First-principles data

Compound; Space group; Theory; Density of states within about 0.2 eV of the Fermi level [states/eV per atom]; Mean Fermi velocity [10⁵ m/s]
Ru3Ag; No. 65; DFT (LDA); 1.334; 3.563